DFT results

We ran rev-vdW-DF2 on the band of the bend of CH bonded to two C and Ir (the 2nd highest in wavenumber of 8 such; 2 modes per cell) at the reacting site after the step O-H* + Ir(EtCp)(cod) → O-Ir(cod)* + EtCpH (cod = 1,5-cyclooctadiene) on α-cristobalite SiO2(101) with 4.9 single silanols per nm² (1.6 nm² cell) (remark: such values missed their lab check in r2SCAN+rVV10; the product may have lower forms) and found that its intensity-weighted harmonic frequency ΣI_iω_i/ΣI_i is 1341 cm-1.
We ran r2SCAN+rVV10 on a surface N atom (bonded to 3 Si, and to Al of the adsorbate; 0.1 Å below the adsorbate-free surface's top heavy atom) beside reacted AlMe3 (split into CH3Al (on N) and 2 × CH3 (on Si)) on bare (10-10) β-Si3N4 (adsorbed at a surface density of 0.76 × 10¹⁴ per cm²) (remark: other products may be lower) and found that its minimum N–Si bond length is 1.79 Å, its largest bonded N–Si distance is 1.80 Å and its distance from surface N to the bonded Al atom of the adsorbate is 2.20 Å.